DFT results

Formula  Symmetry  Case  Method  Remark  max. atomic spin moment ms [μ_B]
HfVO₄  Pc  (010) slab, 4.9 Å thick  PW91  -  0.952
Ni₄MnCu₃  I4/mmm  -  DFT (PBE)  -  3.329
cubic elpasolite Rb₂KVF₆  -  -  RPBE  -  1.514
MnNiTi2O6  R3  -  rev-vdW-DF2  -  4.189
Mg₃NiF₈  P2/m  -  r2SCAN meta-GGA  -  1.770
SrWO4  C2/c  neutral W vacancy, 24-atom cell  r2SCAN meta-GGA  doubtful  1.291
SiGe  P3̄m1  neutral Ge-site vacancy (next to 1 Ge and 3 Si), (0001)-oriented, in-plane biaxial strain of -1.2%, supercell size 32 atoms  DFT-LDA  -  0.000
B1 gadolinium nitride  -  (110) slab, 10.4 Å thick  DFT (PBEsol)  -  6.811